rev-vdW-DF2 run on PbSn5O6 (P4mm), +3% biaxial strain in the (001) plane finished: out-of-plane strain ε⊥ for the (001) orientation = -2.872 %
PBEsol run on KNaMgF4 (I4mm), -1.2% biaxial strain in the (001) plane finished: out-of-plane strain ε⊥ for the (001) orientation = 0.748 %
PBE run on tetragonal WSi2, -0.8% isotropic strain within the (001) plane finished: out-of-plane strain ε⊥ for the (001) orientation = 0.295 %
PBEsol run on NaYAsBr (P4/mmm), -2% biaxial strain in the (001) plane finished: out-of-plane strain ε⊥ for the (001) orientation = 0.685 %
PBEsol run on L10 NiFe (P4/mmm), -3% biaxial strain in the (001) plane finished: out-of-plane strain ε⊥ for the (001) orientation = 2.889 %
PBEsol run on Ag2Cd (I4/mmm), -0.75% biaxial strain in the (001) plane finished: out-of-plane strain ε⊥ for the (001) orientation = 0.981 %
PBE run on rutile HfO2 (P42/mnm), +2% biaxial strain in the (001) plane finished: out-of-plane strain ε⊥ for the (001) orientation = -1.140 %
r2SCAN run on MoB-type WB, -0.8% isotropic strain within the (001) plane finished: out-of-plane strain ε⊥ for the (001) orientation = 0.693 %
r2SCAN run on Ba3TaTi2O9 (barium tantalum titanium oxide) (No. 123), -1% isotropic strain within the (001) plane finished: out-of-plane strain ε⊥ for the (001) orientation = 0.769 %
r2SCAN run on C2 N2 Nb3 Ta1 (No. 139), -1.5% isotropic strain within the (001) plane finished: out-of-plane strain ε⊥ for the (001) orientation = 0.609 %
PBE run on Hf3TiN4 (hafnium titanium nitride) (No. 139), -1.2% isotropic strain within the (001) plane finished: out-of-plane strain ε⊥ for the (001) orientation = 0.483 %
PBE run on La2Sb (lanthanum antimonide) (No. 139), +1% isotropic strain within the (001) plane finished: out-of-plane strain ε⊥ for the (001) orientation = -0.641 %